First-principles data

BaCd2P2 in P-3m1, at 6 GPa by PBEsol → electron effective mass 0.34 mₑ
ZnSnPAs in I212121, -2% biaxial strain in the (001) plane by MACE-MPA-0 (machine-learned potential) → average volume per atom 24 Å^3/atom
indium gallium arsenide (In5GaAs6) in Pm, -1.5% biaxial strain in the (010) plane by PET-OMAD-S (machine-learned potential) → average volume per atom 27 Å^3/atom
Hg5STe4 in I4/mmm by AM05 → lowest zone-centre optic mode frequency (negative when imaginary) -28.01 cm^-1
molybdenum rhenium sulfide (MoReS4), sheet, +2% biaxial strain in its plane by PBE → DOS within ~0.2 eV of EF 0.573 states/eV per atom, E_strained − E_unstrained 5.439 meV/atom, average in-plane stress (tensile positive) 1.220 N/m
Cd2AsF in R3m, at 2 GPa by PBEsol (remark: doubtful) → DOS within ~0.2 eV of EF 0.039 states/eV per atom
Sb2AlP2As in I-4m2 by MACE-MPA-0 (machine-learned potential) → average volume per atom 27 Å^3/atom
BaSr2MgGe2O8 in P-3m1 by PBE (remark: without LO-TO splitting) → top zone-centre optical mode 794 cm^-1